Simulation summary

| Formula | System | Theory | Remark | Result |
|---|---|---|---|---|
| bare bixbyite In2O3(111) | ligand transfer O* + CF4 → O-CF3* + F*, which hands F to a top In atom (originally bonded to 5 O), 1.78 nm² cell | HSE06-D3(BJ)//r2SCAN+rVV10 | not checked against measurements; the ligand ends on another atom | energy of the product relative to the separated reactants -1.79 eV |
| β-phase Si3N4 (0001) surface functionalized with OH at 6.0 groups/nm² and NH at 6.0 groups/nm² | etch step (*N)2(*NH)Si(OH) + HF(g) + NH3(g) → (*N)(*NH)SiF(OH) + *NH + NH3(g) (HF breaking the Si-N back bond (to *N), with NH3 as the proton's relay), 1.50 nm² cell | rev-vdW-DF2//r2SCAN+rVV10 | not checked against measurements; the surface is metastable, as it has a lower form | overall reaction energy (isolated reactants to isolated products) 0.07 eV; reaction energy from separated reactants to separated products at the most favorable site found -0.20 eV; energy of the adsorbed products relative to the separated reactants -0.30 eV |
| reaction Ru(cymene)(chd)* + O* → Ru(chd)* + cyclo[C(CH(CH3)2)CHCHC(CH3)(O)CHCH]* on Ru(10-11) | chd: 1,3-cyclohexadiene, cymene: p-cymene | rev-vdW-DF2 | this method puts whole depositions too far uphill; an adsorbate's ring lies on the surface, and has nearly left its metal | reaction energy E_rxn, non-interacting separate adsorbates -2.27 eV |
| SiHOCH(CH3)2* → CH3CH(CH3)O* + SiH* on the Si/Ti-terminated C54-TiSi2(131) surface, indexed with a < b < c | - | rev-vdW-DF2 | not checked against measurements | reaction energy E_rxn, non-interacting separate adsorbates -0.41 eV |
| CH2CHCHCCH2(ads) → CH2CCHCCH2(ads) + H(ads) on Al/Cu-terminated η2-CuAl(001) in the b < c < a axis setting | - | rev-vdW-DF2 | not checked against measurements | reaction energy E_rxn, non-interacting separate adsorbates 0.68 eV |
| cleavage of surface-bound SiH into adsorbed H and Si atoms on the Co/Si-terminated (110) facet of CoSi2 | - | RPBE//rev-vdW-DF2 | not checked against measurements | reaction energy E_rxn, non-interacting separate adsorbates 0.41 eV |
| the reaction Rh(cyclo[CCHCHCHCH])* → Rh* + cyclo[CCHCHCHCH]* on Rh(100) | - | RPBE//rev-vdW-DF2 | this method puts whole depositions too far uphill; an adsorbate's ring lies on the surface, and has nearly left its metal | reaction energy E_rxn, non-interacting separate adsorbates 0.39 eV |
| dissociation of adsorbed SiH3CH3 into adsorbed CH3 and SiH3 on the Si-terminated (112) surface of tetragonal MoSi2 carrying 12.1 O atoms per nm² | 1.24 nm² cell | optB88-vdW//rev-vdW-DF2 | not checked against measurements; the surface itself rearranges; the layer rearranges into a higher form than its reference, and a lower one may exist; the layer has a lower arrangement that the search missed; may include a further rebuilding of the surface | reaction energy E_rxn, non-interacting separate adsorbates -0.43 eV |
| m-HfO2(-111) fluorinated to 18.3 F per nm² | ligand transfer F* + SiH4 → H* + SiH3F, which hands H to a top Hf atom (originally bonded to 5 F and 3 O), 1.31 nm² cell | RPBE//r2SCAN+rVV10 | not checked against measurements; the product has a lower form; the starting site has a lower form; the surface is metastable, as it has a lower form | overall reaction energy, separated reactants to separated products 1.01 eV; ΔE_des of the gaseous product -0.41 eV |
| otherwise bare Si0.5Ge0.5(001)-2×1 surface, biaxially strained by −2.0% to match the in-plane lattice of Si | reaction Si2H5* → SiH2* + SiH3* (decomposition of an adsorbed fragment; the group's SiH3 moves to a surface Si atom that is two bonds from its site, and its Si atom bonds to a surface Ge atom that is two bonds from its site) at the two atoms of one dimer (Si-Si2H5 and Si-H), 2.36 nm² cell | RPBE//r2SCAN+rVV10 | not checked against measurements; one random arrangement of the alloy; other bonds change too; the product isn't quite the equation's; the reference surface isn't in its lowest form | ΔE_rxn 1.59 eV |
| SiBr2I_ads → SiBr2_ads + I_ads on silicon-terminated Mo5Si3(110) | - | RPBE//rev-vdW-DF2 | not checked against measurements | reaction energy E_rxn, non-interacting separate adsorbates -1.45 eV |
| HCOOH(ads) → CHOH(ads) + O(ads) on the Ir(100) surface | - | optB88-vdW//rev-vdW-DF2 | not checked against measurements | reaction energy E_rxn, non-interacting separate adsorbates -0.13 eV |
| Si(100)-(2×1), with one H on each dimer atom | etch step (*Si)SiI3 + I2(g) → *SiI + SiI4(g) (I2 breaking the last Si-Si back bond; once the site has reacted with 2 HI), 1.18 nm² cell | r2SCAN+rVV10 | not checked against measurements; may include the relief of strain in an etched pit | overall reaction energy (isolated reactants to isolated products) -1.52 eV |
| clean AlN(10-10) surface | etch step *AlCl2 + Cl2(g) → *AlCl2-Cl + Cl (on 1 Al and 1 N), where Cl is shared with Al (Cl2 splitting its Cl-Cl bond; once the site has reacted with 2 Cl2), 0.93 nm² cell | RPBE//r2SCAN+rVV10 | not checked against measurements; other bonds change too; the product is barely a minimum; the product isn't quite the equation's | energy of the product relative to the separated reactants -2.13 eV |
| GeSe2 (amorphous) | reaction Ge-Se + HF → Ge-F + H-Se of one molecule with one Ge-Se bond, mean over 3 typical bonds | r2SCAN on r2SCAN+rVV10 geometries | the same calculation in r2SCAN+rVV10 missed its lab check on reaction energies; a learned potential made the glass; at some sites it includes a lasting rearrangement of the glass | ΔE_rxn (vs. free molecule + empty glass, negative = favourable) 0.41 eV |
| CH(ads) → C(ads) + H(ads) over Al-terminated NiAl (100) | - | RPBE//rev-vdW-DF2 | not checked against measurements | reaction energy E_rxn, non-interacting separate adsorbates 0.04 eV |
| amorphous InGaZnO4 | reaction Zn-O + HCl → Zn-Cl + H-O of one molecule with one Zn-O bond, at one 2.05 Å bond picked for a low transition state, with the attacked Zn bonded to 4 O, and the leaving O to 2 Ga and 2 Zn at angles of 99°, 113° and 126° to the bond | PBE0-D3(BJ) on r2SCAN+rVV10 geometries | the same calculation in r2SCAN+rVV10 missed its lab check on reaction energies; a learned potential made the glass; other bonds change too; the search is unsure in glasses with a metal; the molecule falls apart with no barrier | ΔE_rxn (vs. free molecule + empty glass, negative = favourable) -0.35 eV |
| La2Hf2O7 (amorphous) | reaction La-O + HF → La-F + H-O of one molecule with one La-O bond, at one 2.58 Å bond picked as typical, with the attacked La bonded to 9 O, and the leaving O to 2 Hf and 2 La at angles of 92°, 98° and 140° to the bond | r2SCAN+rVV10 | this method missed its lab check on reaction energies; a learned potential made the glass; other bonds change too; the search is unsure in glasses with a metal; the molecule falls apart with no barrier; the attacked bond doesn't fully break | ΔE_rxn (vs. free molecule + empty glass, negative = favourable) -0.84 eV |
| reaction Ni(acac)2* + H* → Ni(acac)* + Hacac* on Ni/Si-terminated NiSi(010) (axes b < a < c) | Hacac: acetylacetone (enol), acac: acetylacetonate | optB88-vdW//rev-vdW-DF2 | this method puts whole depositions too far uphill | reaction energy E_rxn, non-interacting separate adsorbates -0.29 eV |
| HCOOH* → COOH* + H* on Mo(110) already carrying 2.7 × 10¹⁴ CH2CHCH2/cm² | 1.12 nm² cell | rev-vdW-DF2 | not checked against measurements | reaction energy E_rxn, non-interacting separate adsorbates -0.57 eV |
| silicon-rich amorphous SiN:H network in which H makes up 13% of the atoms (Si52N56H16 cell) | reaction Si-Si + H2 → Si-H + H-Si of one molecule with one Si-Si bond, at one 2.37 Å bond picked for a low product, with the attacked Si bonded to 3 N and 1 Si, and the leaving Si to 3 N and 1 Si at angles of 98°, 98° and 117° to the bond | r2SCAN on r2SCAN+rVV10 geometries | the same calculation in r2SCAN+rVV10 missed its lab check on reaction energies; the glass is a bond-switching model | ΔE_rxn (vs. free molecule + empty glass, negative = favourable) -0.47 eV |
| NiCl2_ads → NiCl_ads + Cl_ads on aluminum-terminated Ni2Al3(10-11) | - | r2SCAN+rVV10//rev-vdW-DF2 | this method puts whole depositions too far uphill | reaction energy E_rxn, non-interacting separate adsorbates -0.16 eV |
| reaction Ru(cyclo[C(CH2CH2)CHCHCHCH])(EtCp)* → Ru(EtCp)* + cyclo[C(CH2CH2)CHCHCHCH]* on Al/Ru-terminated RuAl(110) | - | r2SCAN+rVV10//rev-vdW-DF2 | this method puts whole depositions too far uphill; an adsorbate's ring lies on the surface, and has nearly left its metal; the slab's lower magnetic state isn't used | reaction energy E_rxn, non-interacting separate adsorbates -0.70 eV |
| otherwise clean Ge(001)-2×1 | reaction GeCl3* → GeCl2* + Cl* (decomposition of an adsorbed fragment; the group's Cl moves to a surface Ge atom that is two bonds from its site, and its Ge atom bonds to a surface Ge atom that is two bonds from its site) at the two atoms of one dimer (Ge-GeCl3 and Ge-Cl), 2.56 nm² cell | rev-vdW-DF2//r2SCAN+rVV10 | not checked against measurements | reaction energy to the product, at the best site found -0.38 eV |
| reaction Hf(NH3)Cp2* → Hf(NH3)(Cp)* + (Cp)* on Hf/N-terminated HfN(100) | - | optB88-vdW//rev-vdW-DF2 | this method puts whole depositions too far uphill | reaction energy E_rxn, non-interacting separate adsorbates 0.14 eV |
| SiO2 (amorphous, F coverage 4.1 nm⁻²) | etch step (*O)SiF3 + *Si-F → *O-*Si + SiF4(g) (SiF4 leaving, with a neighbour's F; once the site has reacted with 2 HF), at the Si that starts bonded to F at 1.56, F at 1.57, F at 1.57 and O at 1.60 Å, whose 1.60 Å bond breaks, 1.45 nm² cell | rev-vdW-DF2//r2SCAN+rVV10 | not checked against measurements; one patch of a glass that a learned potential made; one site of one small amorphous model; the surface is metastable, as it has a lower form | reaction energy, products adsorbed (before desorption) 1.93 eV |
| hydroxylated hexagonal-phase La2O3 (0001) (OH coverage = 10.0 nm⁻²) | reaction O-H* + O-Ta(NMe2)4* → (O)2Ta(NMe2)3* + HNMe2 (later ligand exchange; following O-H* + Ta(NMe2)5 → O-Ta(NMe2)4* + HNMe2; the grafted Ta is bonded to one O of the surface), 1.20 nm² cell | HSE06-D3(BJ)//r2SCAN+rVV10 | not checked against measurements | reaction energy with products at infinite separation 1.09 eV; ΔEr at the best site identified, products at infinite separation -0.42 eV; energy change of reaction up to the adsorbed products 0.17 eV; energy of desorption of the gaseous product 0.92 eV |
| Ge(001)-(2×1):Cl | reaction Ge2H6(g) + Cl* → GeH3* + GeH3Cl(g) (exchange with a surface group; the two bonds swap partners) at a surface Sn atom next to Ge, 2.56 nm² cell | r2SCAN+rVV10 | not checked against measurements; other bonds change too | reaction energy ΔE, separated reactants → separated products -0.32 eV; reaction energy ΔE, separated reactants → adsorbed products (before desorption) -0.48 eV; energy of desorption of the gaseous product 0.15 eV |
| SnO2 (amorphous) | reaction Sn-O + H2 → Sn-H + H-O of one molecule with one Sn-O bond, at one 2.03 Å bond picked as typical, with the attacked Sn bonded to 6 O, and the leaving O to 3 Sn at angles of 107° and 127° to the bond | rev-vdW-DF2 on r2SCAN+rVV10 geometries | the same calculation in r2SCAN+rVV10 missed its lab check on reaction energies; a learned potential made the glass; other bonds change too; the search is unsure in glasses with a metal; reducing the cations instead may be far more favourable; the attacked bond doesn't fully break | ΔE_rxn (vs. free molecule + empty glass, negative = favourable) 1.04 eV |
| hydrogenated amorphous Si network (H12Si108) in which 10% of the atoms are H | reaction Si-H + H2S → Si-SH + H2 of one molecule with one Si-H bond, at one 1.49 Å bond picked for a low transition state, with the attacked Si bonded to 1 H and 3 Si, and the leaving H to 1 Si | r2SCAN on r2SCAN+rVV10 geometries | the same calculation in r2SCAN+rVV10 missed its lab check on reaction energies; a learned potential made the glass; some cells of the glass have a lower form | ΔE_rxn (vs. free molecule + empty glass, by-product removed to the gas phase, negative = favourable) -0.17 eV |
| Co(tmeda)Cl2* + B* → Co(tmeda)Cl* + BCl* on the Co(0001) surface | tmeda: tetramethylethylenediamine | optB88-vdW//rev-vdW-DF2 | this method puts whole depositions too far uphill; a bond is so stretched that an adsorbate may be little more than its pieces; a pose with a barely broken bond is lower | reaction energy E_rxn, non-interacting separate adsorbates -0.30 eV |
| Al2SiO5 (amorphous) | reaction Al-O + NH3 → Al-NH2 + H-O of one molecule with one Al-O bond, lowest found in a search over such bonds | r2SCAN+rVV10 | this method missed its lab check on reaction energies; a learned potential made the glass; the search is unsure in glasses with a metal; the attacked bond doesn't fully break | ΔE_rxn (vs. free molecule + empty glass, negative = favourable) -1.21 eV |